| compound | symmetry | theory | result |
|---|---|---|---|
| Pb6InTe8 | R-3 | r2SCAN+rVV10 | ΔE_f -0.29 eV/atom |
| trigonal Cr₃TeI₇ | #156 | r2SCAN+rVV10 | ρ 5.46 g/cm³; energy above the lowest-energy combination of other phases 15 meV/atom; cohesive energy of the solid 2.78 eV/atom |